DFT results

## Fe3VO6 (space group R3)
r2SCAN+U results
largest site-resolved magnetic moment: 3.90 Bohr magnetons
μ_0M_s: 0.34 T
lowest energy among non-FM spin configurations, referenced to FM: -94.8 meV per magnetic atom

## FeMnSc2C2 (space group P-42m, No. 111)
r²SCAN results
mean atomic volume: 13.8 Å³ per atom

## Mo3S4 (space group P63/m, No. 176), spin polarisation off
r²SCAN results
formation energy from the elements: -0.73 eV atom⁻¹

## cubic Zr3N4
PBE results
calculated density: 7.02 g/cm^3
energy relative to competing phases: 51 meV atom⁻¹
E_coh: 7.16 eV atom⁻¹
experiment: density 7.15 g/cm³ (cubic (c-Zr3N4))

## Ag7F5 (space group P-1, No. 2)
HSE06 results
mean atomic volume: 15.6 Å³ per atom

## AuCs3O3 (space group C2/m, No. 12)
HSE06 results
calculated E_gap: 3.13 eV

## Lu2Se3 (space group P21/m)
a learned potential, which relaxed it where DFT didn't results
relaxed volume (MLIP only): 25.32 Å³ per atom
formation energy E_f from a purely MLIP-based relaxation: -2.056 eV atom⁻¹
energy above the convex hull after relaxation with a machine-learned potential alone: 75 meV atom⁻¹

## Y2LuO4Br (space group Cmcm, No. 63)
PBEsol results
mean atomic volume: 16.6 Å³ per atom

## La2PoTe (space group R-3m, No. 166)
r2SCAN+rVV10 results
calculated E_gap: 0.00 eV

## PaAcRa2O6 (space group Fm-3m, No. 225)
r²SCAN results
calculated density: 8.50 g/cm^3
energy relative to competing phases: -13 meV atom⁻¹
E_coh: 6.40 eV atom⁻¹

## Fe2O3 (space group C2/m)
r2SCAN+U+rVV10 results
magnetic moment per atom: 0.00 Bohr magnetons per atom
experiment: Fe2O3 (γ): saturation moment per atom 0.46 μB (0 K)

## Ir5Lu2B4 (space group Fmmm, No. 69)
r²SCAN results
mean atomic volume: 13.5 Å³ per atom